formula	case	theory	remark	result
reaction Ni(dmap)2* + O* → Ni(CH3N(CH2)CH2CH(CH3)O)(dmap)* + OH* on Ni(111)	dmap: 1-dimethylamino-2-propoxide	optB88-vdW//rev-vdW-DF2	this method puts whole depositions too far uphill	reaction energy E<sub>rxn</sub>, non-interacting separate adsorbates -0.02 eV
the reaction Al(N(CH3)2)(Me-amd)* → Al(Me-amd)* + N(CH3)2* on Al-terminated RuAl(100)	Me-amd: N,N'-dimethylacetamidinate	optB88-vdW//rev-vdW-DF2	this method puts whole depositions too far uphill	reaction energy E<sub>rxn</sub>, non-interacting separate adsorbates 0.31 eV
otherwise clean silicon (001)-(2×1) surface	reaction SnH2* → SnH* + H* (decomposition of an adsorbed fragment; the group's H moves to a surface Si atom that is two bonds from its site) bridging the two atoms of one dimer (Si and Si), 2.36 nm² slab cell	rev-vdW-DF2//r2SCAN+rVV10	not checked against measurements; the path was followed in a higher electronic state	ΔE<sub>rxn</sub> -0.63 eV
the reaction NH* → H* + N* on Si-terminated MnP-type RhSi(011) (axes b < a < c)	-	rev-vdW-DF2	not checked against measurements	reaction energy E<sub>rxn</sub>, non-interacting separate adsorbates 0.60 eV
the reaction SiH2OC(CF3)(CHC(CF3)(O))* → hfac* + SiH2* on Ir(111)	hfac: hexafluoroacetylacetonate	RPBE//rev-vdW-DF2	not checked against measurements; a pose with a barely broken bond is lower	reaction energy E<sub>rxn</sub>, non-interacting separate adsorbates 0.18 eV
SiO* dissociation to O* and Si* on the Ru(10-11) surface	-	r2SCAN+rVV10//rev-vdW-DF2	not checked against measurements	reaction energy E<sub>rxn</sub>, non-interacting separate adsorbates -0.68 eV
H atom transfer from adsorbed CH<sub>2</sub>CC to the Si-terminated NiSi<sub>2</sub>(111) surface, leaving CHCC*	-	r2SCAN+rVV10//rev-vdW-DF2	not checked against measurements	reaction energy E<sub>rxn</sub>, non-interacting separate adsorbates 0.51 eV
amorphous WO3 with 4.1 OH per nm² (a model of tungsten's native oxide)	reaction OH* + EtOH → OEt* + H2O (EtOH = ethanol), 1.46 nm² cell	rev-vdW-DF2//r2SCAN+rVV10	not checked against measurements; one patch of a glass that a learned potential made; the gaseous product is hardly bound there	reaction energy with the products still adsorbed, referenced to the separated reactants 0.02 eV
chlorine transfer from adsorbed bis(cyclopentadienyl)scandium chloride to adsorbed AlCl3 giving surface-bound ScCp2 and AlCl4 on Al3Sc(111) terminated by aluminum and scandium	-	optB88-vdW//rev-vdW-DF2	this method puts whole depositions too far uphill	reaction energy E<sub>rxn</sub>, non-interacting separate adsorbates 0.67 eV
clean copper (111) surface	reaction iPrOH → OiPr* + H* (by O-H scission; iPrOH = isopropanol), lateral cell area: 0.88 nm²	rev-vdW-DF2//r2SCAN+rVV10	not checked against measurements	reaction energy with the products still adsorbed, referenced to the separated reactants -0.49 eV
amorphous Al<sub>2</sub>O<sub>3</sub> with 7.2 × 10¹⁴ F atoms/cm²	reaction F* + aniline → NHPh* + HF, lateral cell area: 1.11 nm²	r2SCAN+rVV10	not checked against measurements; one patch of a glass that a learned potential made; the slab has a lower form	reaction energy with the products still adsorbed, referenced to the separated reactants 0.25 eV; reaction energy to the fully separated products, referenced to the separated reactants 0.68 eV; desorption energy E<sub>des</sub> of the gas-phase product 0.43 eV
HBr* → Br* + H* on Si-terminated tetragonal MoSi<sub>2</sub>(112)	-	r2SCAN+rVV10//rev-vdW-DF2	not checked against measurements	reaction energy E<sub>rxn</sub>, non-interacting separate adsorbates -1.98 eV
2×1 reconstruction of the clean Si(001) surface	reaction AsH2C(CH3)3(g) → AsHC(CH3)3* + H* (dissociative adsorption; AsHC(CH3)3 goes to the Si atom and H to the Ge atom) at neighbouring atoms of two dimers in one row (bare Si and bare Ge), 2.36 nm² slab cell	r2SCAN+rVV10	not checked against measurements; a state with two lone dangling bonds may have a lower, spin-polarized form	product energy referenced to the separated reactants -2.03 eV
pristine (100) surface of TiN	reaction Mo(NtBu)2(NMe2)2 → Mo(NtBu)2(NMe2)* + NMe2* (Mo(NtBu)2(NMe2)2 = bis(tert-butylimido)bis(dimethylamido)molybdenum) at a full inhibitor layer of bis(dimethylamino)dimethylsilane (bound by SiMe2(NMe2)2 → SiC4H12N* + C2H6N*; 1.1 per nm²), lateral cell area: 1.78 nm²	rev-vdW-DF2//r2SCAN+rVV10	not checked against measurements; a product has no bond to the surface, and might desorb	reaction energy with the products still adsorbed, referenced to the separated reactants 0.22 eV
BHOC(CF<sub>3</sub>)(CHC(CF<sub>3</sub>)(O))(ads) → BOC(CF<sub>3</sub>)(CHC(CF<sub>3</sub>)(O))(ads) + H(ads) on Rh(211)	-	rev-vdW-DF2	not checked against measurements	reaction energy E<sub>rxn</sub>, non-interacting separate adsorbates -0.82 eV
Cu2O(100) with 5.6 bridging OH per nm² (a model of copper's native oxide)	reaction O-H* + Ru(chd)(CO)3 → O-Ru(CO)3(chd·H)* (Ru(chd)(CO)3 = tricarbonyl(1,3-cyclohexadiene)ruthenium), 1.43 nm² cell	rev-vdW-DF2//r2SCAN+rVV10	not checked against measurements	reaction energy with the products still adsorbed, referenced to the separated reactants 0.17 eV